Calculated properties

Calculations on P migration along the Si¹⁺–O–Si²⁺ path at a rough Si(001)/SiO2 interface (across 19, Si–O–Si bond angle 146°) with r2SCAN (VASP, on a learned potential's structure, mesh: 2) yield a migration barrier Em of 0.51 eV. With r2SCAN (CP2K, on a learned potential's structure, mesh: 2), we obtain for the S hop at Si(110)/SiO2 (interface model A, path Si¹⁺-O-Si⁴⁺, across #28, Si-O-Si = 150°) a migration barrier Em of 1.79 eV. Calculations on the H jump along Si(0)-Si(II)-O in model B of the Si(001)–SiO2 interface with a net charge of +1 (entry no. 20, Si-Si distance 2.36 Å, Si-O-Si angle 142°) with HSE06 (VASP, on relaxed structures, arrangements: 3, test path: True) yield a migration barrier Em of 1.63 eV. Calculations on B migration along the O–Si⁴⁺–O path in a-SiO2 containing an oxygen vacancy (around site 126, Si–O–Si angles 162° and 131°) with HSE06 (CP2K, on relaxed structures, auxiliary basis: admm-tzp, force limit: 0.2, mesh: 1) yield a migration barrier Em of 1.94 eV. Calculations on P migration along Se-Si¹⁺-O with Se on the Si⁰ site at the Si(110)/SiO2 interface under -1.2% strain (model A, entry 27, Si-Si bond length 2.33 Å, Si-O-Si angle 143°) with HSE06 hybrid DFT yield a migration barrier Em of 1.71 eV. Calculations on the sulfur jump along Si(IV)-N-Si(IV) in -2.1%-strained amorphous SiO2 (model B, across bridge 1, a 114° Si-O-Si bridge with O replaced by N) with HSE06 (VASP, on relaxed structures, cutoff ev: 600, fock grid: Normal, force limit: 0.02) yield a migration barrier Em of 0.66 eV. Calculations on Li migration in the +1 charge state along O-Si⁴⁺-O at the Si(001)/SiO2 interface (model B, around site 30, Si-O-Si angles 153° and 157°) with r2SCAN (CP2K, relaxed, cutoff ry: 1400, force limit: 0.02) yield a migration barrier Em of 0.26 eV. With HSE06 (VASP, on relaxed structures, force limit: 0.02, mesh: 3, test path: True), we obtain for the Si⁰ → Si³⁺ → O diffusion pathway of Ga at the rough Si(001)–SiO2 boundary (entry 2, Si–Si = 2.27 Å, Si–O–Si = 124°, charge state +1) a migration barrier Em of 4.09 eV. With HSE06 (VASP, on relaxed structures, arrangements: 3, test path: True), we obtain for C hopping along O-Si⁴⁺-O in amorphous SiO2, model A (around 79: Si-O-Si 137° and 138°) a migration barrier Em of 2.84 eV. Calculations on the C diffusion hop along (NH)_O–Si⁴⁺–(NH)_O in Si(001)/SiO2 interface model A at a strain of -2.9% (around site 4, ∠Si–O–Si = 126° and 162°) with HSE06 (VASP, on a learned potential's structure) yield a migration barrier Em of 2.94 eV. With HSE06 hybrid DFT, we obtain for O hopping along O-Ge(for Si⁴⁺)-O in amorphous SiO2, model E (around 14: Si-O-Si 117° and 120°) at -5.0% strain a migration barrier Em of 1.58 eV.